Calculated properties

When Ba2TiZrO6 (space group P4/mmm) (+2% uniaxial strain along [100], other dimensions held) is calculated with PBEsol+U (remark: doubtful), the hole effective mass (harmonic mean over directions) is 1.323 m₀. We ran revTPSS on B2 NiGa and found that its N(E) within ~0.2 eV of E_F is 0.417 states/eV per atom and its mean magnitude of the group velocity on the Fermi surface is 7.453 10⁵ m/s. We ran PBEsol on Sn3SeTe2 (space group P-3m1) (P = 8 GPa) and found that its volume change is -11.61 %. When TiZn2 (space group Fd-3m) is calculated with PBEsol, the elastic stiffness c44 is 73.29 GPa, the largest single-site spin moment (m_max) is 0.805 μ_B, the ν_H is 0.250, the longitudinal wave velocity of the polycrystalline aggregate is 5.649 km s⁻¹, the S-wave velocity of the polycrystalline material is 3.260 km s⁻¹ and the Debye temperature from elastic constants is 442.4 K. We ran PET-OMAD-S (machine-learned potential) on ordered In0.75Ga0.25Sb (space group P-43m) (remark: without LO-TO splitting) and found that its maximum zone-center phonon frequency (no LO-TO splitting) is 191 1/cm. When LaY2ScO6 (space group R3) is calculated with PBE, the unit-cell parameter a is 5.819 angstrom, the lattice parameter c is 14.80 angstrom, the calculated density is 5.252 g/cm^3, the avg. NN distance r_NN is 2.191 angstrom, the shortest bond length from O to its first coordination sphere is 2.113 angstrom and the distance from O to its farthest first-shell neighbor is 2.608 angstrom. When BiS2 (space group C2/m) (+1.6% axial strain in the [100] direction) is calculated with PBEsol, the distance from S to its farthest first-shell neighbor is 2.824 angstrom and the ⟨ε_⊥⟩ is -0.554 %. When ordered Sc0.5In0.5N (space group R-3m) is calculated with GW (G0W0@PBE), the calculated band gap is 3.08 eV. When 4H-ZnS (space group P63mc) (-0.75% biaxial strain in the (0001) plane) is calculated with r²SCANh, the calculated minimum direct energy gap is 3.541 eV. Experimentally, unstrained ZnS (4H, P63mc) has a band gap of 3.85 eV. When NaCu2 (space group Fd-3m) is calculated with PBEsol, the formation energy per atom is 0.15 eV per atom. We ran HSE06 on a nanosheet of Au2Se2Te and found that its calculated band gap is 0.00 eV. We ran PBE+D3(BJ) on ordered MoS1.75Se0.25 (space group Pm) (biaxially strained by -4.5% in the (001) plane) and found that its mean atomic volume is 16.3 Å³ per atom. When InB2P3 (space group Cmcm) is calculated with rev-vdW-DF2, the formation energy per atom is 0.30 eV per atom. When LaSc2YO6 (space group R32) is calculated with MACE-MPA-0 (machine-learned potential), the mean atomic volume is 13.1 Å³ per atom. When FeO (space group I-4m2) is calculated with MS2, the calculated band gap is 0.00 eV. When NiTaNbMo3 (space group Cmm2) (on the lattice of TiTaNbMo3) is calculated with LDA, the N(E) within ~0.2 eV of E_F is 0.782 states/eV per atom. We ran PET-OMAD-S (machine-learned potential) on ordered AlP0.5As0.5 (space group R3m) (remark: without LO-TO splitting) and found that its maximum zone-center phonon frequency (no LO-TO splitting) is 412 1/cm. When LiSb2GaSe5 (space group P3m1) is calculated with r²SCAN+rVV10, the N(E) within ~0.2 eV of E_F is 0.212 states/eV per atom. We ran LDA on AuSn4 (space group Ccce) (+1.2% axial strain in the [001] direction) (remark: doubtful) and found that its strain-induced change in total energy is 0.979 meV per atom. We ran MACE-MPA-0 (machine-learned potential) on Mg4GeSiO8 (space group P3m1) and found that its mean atomic volume is 11.1 Å³ per atom. We ran PET-OMat-S (machine-learned potential) on Sr4P3 (space group I-43d) and found that its lowest optical phonon frequency at Γ (imaginary shown as negative) is 62.83 1/cm. When HfZrMo2O8 (space group P2/m) is calculated with r²SCAN (remark: doubtful: it includes the strain energy of another functional's geometry), the formation energy per atom is -2.82 eV per atom. When ZnTe (space group F-43m) (+1% biaxial strain in the (001) plane) is calculated with PBEsol, the strain-induced change in total energy is 0.933 meV per atom and the average in-plane normal stress (+ tensile, − compressive) is 0.652 GPa. We ran PBEsol0 on a sheet of SnS2 (+4% uniaxial strain along a shortest lattice vector) and found that its calculated minimum direct energy gap is 3.331 eV.